Calculated properties

Task: estimate the PBE result for Al3 La1 Mg2 (space group P6/mmm) (remark: doubtful: it includes the strain energy of another functional's geometry).
Answer: formation energy per atom -0.19 eV/atom

Q: What does PBE+U give for Mn3 O12 Tl1 V4 (space group Im-3)?
A: The lattice parameter along the a axis is 7.563 Å.

Q: What does PBEsol give for Ge2 Ni3 Pd1 Si2 (space group Pm)?
A: The mass density is 7.623 g/cc, the mean NN distance is 2.335 Å, the lattice parameter along the a axis is 5.384 Å, the cell length b is 3.387 Å, the c-axis lattice parameter is 5.781 Å and the ∠(a, c) of the conventional cell is 90.09 degrees.

Task: estimate the PBEsol result for Al1 Mg1 O5 P1 (space group P2₁/c) (under +2.25% shear between [010] and [001]) (remark: without LO-TO splitting).
Answer: highest optical phonon frequency at Γ 1155 cm-1

Q: What does MACE-MPA-0 (machine-learned potential) give for Hf1 O7 Si1 Y2 (space group Cm) ([001] axis strained by +1%, remaining dimensions unchanged)?
A: The energy difference ΔE with respect to the unstrained lattice is 0.596 meV atom⁻¹ and the σ_uniaxial (tensile > 0) is 1.281 GPa.

Task: estimate the PBEsol result for PbZnSe2 (space group R3m).
Answer: volume 29.0 A^3/atom

Task: estimate the optB86b-vdW result for Fe1 Mn1 Ni2 (space group Pmmm) (remark: doubtful: it includes the strain energy of another functional's geometry).
Answer: formation energy per atom -0.04 eV/atom

Q: What does LDA give for Hf1 Se4 Sn1 (space group P4/mmm) (at p = 1 GPa)?
A: The calculated band-gap energy is 0.00 eV.